Task: estimate the r2SCAN result for CoCrY2Si2C (space group Cm).
Answer: spin-wave bandwidth 204 meV, spin-wave stiffness coefficient 966 meV Å² and exchange stiffness parameter 3.8 pJ/m

Q: What does r²SCAN+rVV10 give for Ag2BaAsS4 (space group I222)?
A: The magnetic moment is 0.0 μB per atom.

Task: estimate the r²SCAN+rVV10 with HSE06 band edges result for the HfH2(112) (I4/mmm)/Y2Ge2O7(001) (P43212) contact (remark: this method failed a lab check: a barrier's change between two metals on one substrate).
Answer: Schottky barrier height for electrons 0.79 eV and Schottky barrier height for holes 5.05 eV

Task: estimate the r²SCAN + SOC result for AlNi3MnLa (space group P-6m2).
Answer: Al orbital moment for magnetization along the a axis 0.002 Bohr magnetons

Task: estimate the r²SCAN+rVV10 shifted to the HSE06 gap result for Zn2K2AsP (space group P-6m2).
Answer: direct optical absorption onset E_onset at 10 μm⁻¹ 2.78 eV and direct contribution to the absorption coefficient at 589 nm 6.3 per μm

Task: estimate the r2SCAN result for Zn2OSe (space group I-42d).
Answer: Fröhlich electron-phonon coupling parameter for holes 2.24 and polaron binding energy for holes 110 meV

Task: estimate the r²SCAN + SOC result for FeMg2Na3O6 (space group C2/m).
Answer: MAE density 0.0077 MJ/m³ and magnetocrystalline anisotropy energy 0.0059 meV per magnetic atom

Task: estimate the r²SCAN shifted to the HSE06 gap result for SnRhF6 (space group P-1).
Answer: direct optical absorption onset E_onset at 10 μm⁻¹ 5.69 eV

Task: estimate the r²SCAN + SOC result for Co3Mn (space group Immm).
Answer: Mn orbital moment for magnetization along the a axis 0.020 Bohr magnetons and orbital magnetic moment of manganese with spins along the b axis 0.016 Bohr magnetons

Q: What does r²SCAN+rVV10 with HSE06 band edges give for the PdS(001) (P42/m)/PbSe(100) (Fm-3m) heterojunction (remark: this method missed its lab check)?
A: The CBM of PdS relative to PbSe is -0.14 eV.

Q: What does r2SCAN give for Ca3Ge (space group P21/m)?
A: The ω_p is 0.39 eV, the RMS Fermi velocity is 2.13 ×10⁵ m/s, the resistivity–mean free path product (ρλ) is 773 ×10⁻¹⁶ Ω m², the smallest principal plasma frequency is 0.20 eV, the ħω_p (max) is 0.56 eV and the product of bulk resistivity and mean free path (ρ_0λ) along the optimal axis is 438 ×10⁻¹⁶ Ω m².

Q: What does r²SCAN+rVV10 with HSE06 band edges give for vanadium-site Mo in V2O5 (vanadium pentoxide) (space group C2/m) (at the chemical potentials of the host's decomposition phases) (remark: further charges may be stable)?
A: The defect formation energy E^f for a mid-gap Fermi level is -0.57 eV.

Q: What does r²SCAN + SOC give for GaCrMoC (space group P-6m2)?
A: The orbital magnetic moment of chromium with spins along c is -0.002 Bohr magnetons and the Cr orbital moment for magnetization along the a axis is 0.003 Bohr magnetons.

Q: What does GW (G0W0@r²SCAN) give for CrLaN3 (space group C2/c)?
A: The theoretical electronic band gap is 2.1 eV.

Task: estimate the r²SCAN+rVV10 shifted to the HSE06 gap result for VFeSe3 (space group P21).
Answer: index of refraction at 589 nm almost perpendicular to the ab-plane 3.51, refractive index n_b at 589 nm 4.17 and refractive index at 589 nm in a direction 6° from the a axis 4.30

Task: estimate the r²SCAN+rVV10 with HSE06 band edges result for the MgF2(110) (P42/mnm)/Bi2O2Se(101) (I4/mmm) heterojunction (remark: this method missed its lab check).
Answer: CBM of MgF2 relative to Bi2O2Se 3.00 eV

Task: estimate the r²SCAN+rVV10 result for a WS2(0001) (P63/mmc)/GeO2(10-10) (P3121) junction.
Answer: work of separation 0.26 J/m^2, d_min (film–substrate) 3.13 Å and interfacial dipole energy -0.07 eV

Q: What does PBE0 give for Pt5Se4 (space group P21/c)?
A: The ΔH_f is -0.4 eV atom⁻¹.
When it is measured, the formation enthalpy is -58 kcal/mol (298 K).

Task: estimate the r2SCAN result for AgLaCa (space group I4mm).
Answer: principal EFG component V_zz at the Ca site -0.49 ×10²¹ V/m², Ca quadrupolar coupling magnitude 0.483 MHz, highest-frequency Ca NQR line 0.104 MHz and principal EFG component V_zz at the La site -6.27 ×10²¹ V/m²

Task: estimate the HSE06 result for an O vacancy in Bi2S6O21 (space group P-1) (lattice site 2i, frac. coords [0.23, 0.7, 0.03]) (remark: further charges may be stable).
Answer: trap level E_t − E_v (0/2+) 1.44 eV

Q: What does r2SCAN give for Au2BaGe2 (space group I4/mmm)?
A: The principal EFG component V_zz at the Au site is -1.23 ×10²¹ V/m² and the electric field gradient asymmetry η at the gold nucleus is 0.00.

Q: What does HSE06 + SOC give for n-type carriers in K2U2O7 (potassium diuranate) (space group P21/c)?
A: The (S²σ/τ)_max at T = 600 K is 21 ×10¹⁰ W/(m K² s) and the (S²σ/τ)_max at T = 900 K is 27 ×10¹⁰ W/(m K² s).

Task: estimate the HSE06 + SOC result for chalcopyrite BeSnAs2 (space group I-42d).
Answer: intrinsic thermopower at 600 K -63 uV/K

Task: estimate the r2SCAN result for Zn15Au2La2 (space group R-3m).
Answer: principal EFG component V_zz at the Au site 2.37 ×10²¹ V/m² and electric field gradient asymmetry η at the gold nucleus 0.00

Q: What does r2SCAN give for La4SnBi2 (space group I-42d)?
A: The Curie temp. is 191 K, the T_MFA is 259 K, the Curie–Weiss θ is 259 K and the spin-wave bandwidth is 442 meV.

Task: estimate the r²SCAN+U result for EuKPS4 (space group Pnma).
Answer: Curie temp. 1.3 K, T_MFA 3.3 K, Curie–Weiss θ 3.3 K, spin-wave bandwidth 0.44 meV, spin-wave stiffness coefficient 0.32 meV Å² and exchange stiffness parameter 0.01 pJ/m

Task: estimate the r²SCAN+rVV10 with HSE06 band edges result for P213 CoSi(110) on Pnma SnS(100) (remark: this method failed a lab check: a barrier's change between two metals on one substrate).
Answer: Schottky barrier height for electrons 0.48 eV

Task: estimate the r2SCAN result for NpLi2K2S4 (space group C2/m).
Answer: theoretical smallest direct band-gap energy E_g,dir 1.25 eV

Q: What does r2SCAN give for BaPt4In (space group F-43m)?
A: The principal EFG component V_zz at the Pt site is -25.5 ×10²¹ V/m² and the electric field gradient asymmetry η at the platinum nucleus is 0.00.

Q: What does r2SCAN give for Pt2PdF9 (space group C2)?
A: The N_v at 300 K is 7.3e+20 cm^-3 and the E_VBM − E_VBM(opposite spin) is 0.68 eV.

Task: estimate the r2SCAN result for Na4Li5B3O9 (space group C2/c) (T = 300 K).
Answer: four-phonon percentage of the total scattering rate of heat-carrying phonons 19

Q: What does r2SCAN give for IrRh4Mg5 (space group P4/mmm)?
A: The principal EFG component V_zz at the Ir site is 0.76 ×10²¹ V/m², the electric field gradient asymmetry η at the iridium nucleus is 0.00, the Ir quadrupolar coupling magnitude is 15.1 MHz and the highest-frequency Ir NQR line is 7.54 MHz.